RbAgCu$_{2}$H$_{4}$ (space group F$\bar{4}$3m, #216) by r2SCAN-L → energy of formation 0.16 eV per atom
MgTa$_{2}$Pt$_{4}$Zn (space group R$\bar{3}$m, #166) by PET-OMat-S (machine-learned potential) → energy of formation -0.56 eV per atom
TaWCo$_{2}$ (space group P2$_{1}$/m, #11) by r2SCAN → energy of formation 0.09 eV per atom
BaSr$_{2}$Hg$_{4}$ (space group Immm, #71) by r2SCAN+SOC (remark: doubtful: it includes the strain energy of another functional's geometry) → energy of formation -0.64 eV per atom